First-principles data

Formula & Symmetry & Case & Method & Remark & Result & experimental value \\
\hline
lithium phosphide LiP₅ & Pna2₁, orthorhombic & (100) facet, film thickness 10.5 Å & LDA & - & ionization energy 4.76 eV & - \\
hafnium zirconium niobium nitride HfZrNbN₃ & Imm2, orthorhombic & (010) facet, film thickness 6.7 Å & LDA & - & calculated band gap 0.00 eV & - \\
cubic barium stannate & - & K_Ba, with 25% potassium & GGA-PBE & doubtful & net spin moment of the cell 0.253 μB; largest spin moment on one atom 0.013 μB & - \\
TiNiTaCo6Al3 & Pmm2 & - & GGA-PBEsol & - & magnetic moment 0.28 μB per atom & - \\
AlBNP & P3m1, trigonal & - & r²SCAN & - & lattice constant a 3.160 Å; lattice constant c 5.307 Å; density 2.995 g/cm³; mean distance to the nearest neighbour 1.772 Å; shortest distance between two atoms 1.604 Å & - \\
intermetallic Fe₄Co & I4/m, tetragonal & (110) facet, film thickness 4.5 Å & MEAM (force field) & - & surface energy 2.49 J/m² & - \\
Co2HfSi2 & I4/mmm & (100) surface, 3.7 Å film & GGA-PBEsol & - & mean distance to the nearest neighbour 2.304 Å; distance between the film's outermost nuclei 2.492 Å; shortest distance between two atoms 2.206 Å & - \\
Al & Fm-3m & (110) surface, 5.7 Å film & vdW-DF-cx & doubtful & density of states within about 0.2 eV of the Fermi level 0.259 states/eV per atom & - \\
lanthanum tantalum oxide LaTa₃O₉ & C2/m, monoclinic & Cl_O (site 2 of 7), substituted fraction x = 1/18 & GGA-PBEsol & - & lattice constant a 16.63 Å; lattice constant b 5.537 Å; lattice constant c 9.868 Å; mean distance from the doped site to its 2 nearest neighbours 2.426 Å; change in volume per atom 3.252 % & - \\
PdNiBi2 & P-3m1 & (10-10) surface, 7.4 Å film & PET-OMat-S (machine-learned potential) & - & surface energy 0.65 J/m² & - \\
3R-niobium disulfide & - & 2D sheet, thickness of 4 layers & r2SCAN+D3(BJ) & - & mean distance to the nearest neighbour 2.471 Å; height between the outermost atoms 21.29 Å; mean spacing of the layers 6.062 Å & - \\
SnTiPbSrO₆ & F4̄3m, cubic & - & revPBE & doubtful & hole mass (harmonic mean over directions) 1.404 m_e & - \\
titanium nitride (TiN) & - & (110) facet, film thickness 4.5 Å & GGA-PBEsol & - & surface energy 3.16 J/m² & - \\
ordered Ge₀.₇₅Si₀.₂₅ & P6₃mc, hexagonal & (101̄0) facet, 10.2 Å film with H-terminated surfaces & HSE06@PBE & - & calculated band gap 1.46 eV & - \\
Ge3Si3N8 & Pm & - & MACE-MPA-0 (machine-learned potential) & - & volume 11.6 Å³ per atom & - \\
hafnium tungsten aluminum carbide Hf₂W₂AlC₃ & P3̄m1, trigonal & neutral W_Hf (3-fold site), 48-atom host supercell & GGA-PBE & - & density of states within about 0.4 eV of the Fermi level 0.367 states/eV per atom & - \\
hafnium diselenide (HfSe₂) & - & neutral Va_Hf in a sheet, Hf-rich environment, 36 atoms per supercell & MACE-MPA-0 (machine-learned potential) & - & formation energy 6.02 eV & - \\
brookite titanium dioxide & Pbca, orthorhombic & (010) facet, film thickness 13.9 Å & GGA-PBE & - & ionization energy 7.74 eV & TiO2 (anatase, I41/amd): ionisation energy 7.3 eV (valence band maximum relative to vacuum) \\
magnesium scandium platinum silicide MgScPtSi & P6₃mc, hexagonal & - & LDA & doubtful: it includes the strain energy of another functional's geometry & formation energy -0.80 eV per atom & - \\
ordered TiSi₀.₅Ge₀.₅ & P2/m, monoclinic & neutral Va_Ge, 24-atom host supercell & LDA & - & density of states within about 0.4 eV of the Fermi level 0.756 states/eV per atom & - \\
intermetallic CsHg₂ & Fd3̄m, cubic & Sn_Hg, with 25% tin & GGA-PBE & doubtful & density of states within about 0.4 eV of the Fermi level 0.489 states/eV per atom & - \\
Ag8Br2SI5 & Cm & close pair & GGA-PBEsol & - & shortest distance between the two S atoms 4.353 Å & - \\
Zr₂Hf₃C₂N₃ & Cm, monoclinic & neutral Va_C (next to 5 Hf and 1 Zr), 30-site supercell, all Δμ = 0 relative to the elemental phases & PET-OMat-S (machine-learned potential) & - & formation energy 2.06 eV & - \\
zirconium titanium nitride ZrTi₂N₃ & Immm, orthorhombic & (010) facet, film thickness 8.8 Å & PET-OMAD-S (machine-learned potential) & - & surface energy 1.31 J/m² & - \\
α-quartz silica & - & (0001) facet, film thickness 5.5 Å & r²SCAN & - & ionization energy 8.60 eV & SiO2 (amorphous): ionisation energy 9.4 eV \\
iridium palladium nickel silicide Ir₂PdNiSi₄ & Pm, monoclinic & - & GGA-PBEsol & - & volume 13.7 Å³ per atom & - \\
WTaS₃Te & P3m1, trigonal & Cl_S (site 3 of 3), with 16.7% chlorine & optB86b-vdW & doubtful & density of states within about 0.4 eV of the Fermi level 0.217 states/eV per atom & - \\
magnesium zinc sulfide MgZn₂S₃ & P3m1, trigonal & - & HSE06@PBE & - & calculated widest gap near the Fermi level 3.535 eV; calculated gap between filled and empty levels 3.535 eV & - \\
MnTiAsSb & P3m1 & (11-20) surface, 7.5 Å film & GGA-PBE & - & magnetic moment 0.97 μB per atom & - \\
strontium bismuth oxide SrBi₂O₆ & P3̄1m, trigonal & - & GGA-PBEsol & - & elastic constant C44 34.90 GPa; Poisson's ratio (Hill average) 0.304; longitudinal speed of sound in a polycrystal 4.276 km/s; transverse speed of sound in a polycrystal 2.270 km/s; elastic Debye temperature 300.0 K & - \\
smithsonite (ZnCO3) & R-3c & neutral C vacancy, 40-atom cell & r²SCAN & - & net spin moment of the cell 4 μB; largest spin moment on one atom 1.116 μB & - \\
Hg₂AsI & R3m, rhombohedral & - & GGA-PBEsol & - & lattice constant a 4.501 Å; lattice constant c 22.83 Å & - \\